We ran r²SCAN+rVV10 on Mg-doped m-Hf₀.₅Zr₀.₅O₂ (P21/c), 6.25 cat% Mg, with 3.12% compensating O vacancies (εxx = εyy = -2% referred to the polar phase's (001) plane, this phase's own lowest-energy orientation, one SQS realization, Hf₁₅Zr₁₅Mg₂O₆₂) and found that its effective coordination number of Mg is 5.8, its mean bond length of Mg is 2.087 Å, its effective coordination number of Hf is 6.5, its mean bond length of Hf is 2.102 Å, its effective coordination number of Zr is 6.5 and its mean bond length of Zr is 2.115 Å.
When polar orthorhombic (Pca21) HfO2 with Mg on 3.12% of the cation sites and compensating vacancies on 1.56% of the O sites ((111) film at +3% biaxial strain, one quasi-random Hf31MgO63 cell) is calculated with r²SCAN+rVV10, the effective coordination number of Mg is 5.3, the mean bond length of Mg is 2.122 Å, the effective coordination number of Hf is 6.5, the mean bond length of Hf is 2.137 Å, the effective coordination number of O is 3.3 and the mean bond length of O is 2.138 Å.
We ran r²SCAN+rVV10 on tetragonal P42/nmc Hf₀.₅Zr₀.₅O₂ with Mg substituting 3.12% of the cation sites and charge-compensating vacancies on 1.56% of the O sites (εxx = εyy = -3% referred to the polar phase's (001) plane, this phase's own lowest-energy orientation, one SQS realization, Zr₁₆Hf₁₅MgO₆₃) and found that its effective coordination number of Mg is 5.1, its mean bond length of Mg is 2.082 Å, its effective coordination number of Hf is 6.6, its mean bond length of Hf is 2.120 Å, its effective coordination number of Zr is 6.7 and its mean bond length of Zr is 2.138 Å.
We ran r²SCAN+rVV10 on Ca-substituted rocksalt MgO (2 Ca_Mg per 16-f.u. cell) (one quasi-random cell, stress-free, space group Fmmm) (remark: not checked against measurements) and found that its effective coordination number of Mg is 5.9, its largest displacement of Mg from its ideal site is 0.06 Å and its largest displacement of O from its ideal site is 0.15 Å.
We ran r²SCAN+rVV10 on rutile-structured TiO₂ with 1 magnesium substituted for titanium and 1 missing oxygen atom per 16 formula units (lowest in energy of the arrangements tried, relaxed to σij = 0, Cm space group) (remark: not checked against measurements) and found that its effective coordination number of Mg is 5, its largest displacement of Mg from its ideal site is 0.26 Å and its largest displacement of O from its ideal site is 0.24 Å.
When P21/c ZrO₂ with 3.12% of the cations replaced by Mg and 3.12% by W (σ = 0, single SQS configuration, Zr₃₀MgWO₆₄) is calculated with r²SCAN+rVV10, the effective coordination number of Mg is 6.1, the mean bond length of Mg is 2.143 Å, the effective coordination number of Zr is 6.7, the mean bond length of Zr is 2.139 Å, the effective coordination number of W is 6.3 and the mean bond length of W is 1.971 Å.